Calculated properties

(101) surface of α-cristobalite SiO2 with Si-CH3 groups at a coverage of 4.9 nm⁻², surface C atom (bonded to 3 H, and to C of the adsorbate; 1.8 Å above the adsorbate-free surface's top heavy atom) beside reacted acetylacetone (enol) (turned into C6H11O2 (with CH3 from the slab, on Si)), coverage 0.61 per nm² by PBEsol ΔSCF on r2SCAN+rVV10 geometries (remark: its lab check passed, but had no case like this; other products may be lower) => BE(C 1s) relative to E_vac of the surface prior to adsorption (single-line experimental calibration) 289.52 eV
Sb⁻ + OH channel in DEA to Sb(OH) in the gas phase by CCSD(T)//ωB97X-D3(BJ) (remark: not checked against measurements) => thermodynamic threshold energy at 0 K 1.99 eV
tetragonal (P42/nmc) HfO2 with N on 3.12% of the anion sites and compensating vacancies on 1.56% of the O sites, clamped to the polar phase's (111) plane at 0% biaxial strain, in its own lowest orientation, Hf32O61N2 cell by r2SCAN+rVV10 (remark: not checked against measurements; the tetragonal cell is distorted, and is tetragonal only on average) => one third of the trace of the optical dielectric tensor 4.83
wurtzite AlN with Cr on 41.7% of the cation sites, stress-free, one quasi-random Al28Cr20N48 cell by HSE06 (remark: an electronic state is unsure) => open-circuit longitudinal sound velocity along the c axis 7.56 km/s
bare W(110), ordered monolayer of the carboxylic acid C9H18O2 (R-COOH → RCOO* + ½ H2, R = octyl), 4.72 molecules per nm², 1 per cell by optB88-vdW on rev-vdW-DF2 geometries (remark: not checked against measurements; noisy by about 0.05 eV) => surface work function prior to functionalisation 5.07 eV
InGaZnO4 (amorphous, quench rate = 270 K/ps), O atom (bonded to 1 In and 2 Zn; 2.87 Å from the defect) at an O vacancy (charge +2; the missing O was bonded to 1 In, 1 Ga and 1 Zn; nearest metals Zn at 2.1 Å, In at 2.5 Å, Ga at 3.0 Å, Ga at 3.1 Å and Ga at 3.5 Å) by HSE06 on r2SCAN geometries (remark: such values missed their lab check; a learned potential made the glass) => ¹⁷O C_Q -2.73 MHz
Re-segregated Mo(110)/3C-SiC(111) coincidence interface, Si-terminated, one solute atom per 0.84 nm², matched at 6:5 surface cells, rotated by 19.5°, SiC strained by 2.3% and 0.2% by PBEsol (remark: the same calculation in r2SCAN missed its lab check; an idealized interface, with no sites tried inside the SiC; includes a transfer of charge that parted faces wouldn't have) => Rice-Wang strengthening energy per solute atom (positive = strengthening, negative = embrittling), solute remaining on the SiC surface 1.95 eV
AlF3 in amorphous form, reaction Al* + 3 F* + 2 SiH4(g) → Al vacancy + AlH2F(g) + 2 SiH3F(g) at a top Al atom (originally bonded to 5 F), 1.39 nm² cell by rev-vdW-DF2//r2SCAN+rVV10 (remark: r2SCAN+rVV10 missed its lab check on which materials etch; one site of one small amorphous model) => overall reaction energy per removed atom 4.77 eV
asymmetric (5 1 3)/(-5 2 1) GB (θ = 78°) in NiSi with the MnP structure by LAK + Landauer transport (remark: the same calculation in r2SCAN missed its lab check on pure metals' clean boundaries) => specific resistance 1.66 fΩ m², mean electron reflectivity seen from the (5 1 3) grain 50.7 %, mean electron reflectivity seen from the (-5 2 1) grain 49.7 %, G/A (Landauer) 0.3025 ×10¹⁵ S/m²
dimerized Si(100) (2×1) carrying 1.7 F atoms/nm² on former H sites of an adlayer of one H per dimer atom, recoil ejection of SiF from the surface, kick along the outward normal to the group SiF as a whole, which has 3 Si-Si bonds to the surface and whose Si lies 1.51 Å below the highest atom, 1.18 nm² cell at 0 K, one trajectory after a recoil of 8.683 eV by r2SCAN molecular dynamics => F_restoring on SiF at t = 101.8 fs 0.90 eV/Å, F_restoring on SiF at t = 128.8 fs 0.47 eV/Å
SiGe (space group F-43m) doped with Bi to 1.5×10²¹ cm⁻³ (6.25% substitution of Si), ordered alloy, periodic array of neutral dopants, at the undoped r2SCAN lattice, site symmetry -43m by r2SCAN (remark: not checked against measurements) => average bond length around Bi 2.681 angstrom, off-site displacement of the bismuth atom 0.00 angstrom, average distance from the original host atom to its nearest neighbors before substitution 2.402 angstrom
ZnO (zinc monoxide) (P63mc), γ-line for a rigid shift of 1/3[-12-10] on the (10-10) plane, between atomic planes 1.87 Å apart, with 2×10²⁰ free holes per cm³ by HSE06 on r2SCAN geometries (remark: not checked against measurements) => unstable stacking energy, atoms relaxed only perpendicular to the fault plane 1212 mJ/m²